{"formula": "Ga4In2N3Sb3", "sg": "P3m1, No. 156", "xc": "DFT (PBEsol)", "remark": "without LO-TO splitting", "highest phonon wavenumber at q = 0 (without LO–TO splitting) [cm^-1]": 588}
{"formula": "Hf2N2Se", "sg": "P6_3/mmc, No. 194", "case": "biaxially strained by +1.5% in the (0001) plane", "xc": "DFT (r2SCAN)", "remark": "without LO-TO splitting", "highest phonon wavenumber at q = 0 (without LO–TO splitting) [cm^-1]": 658}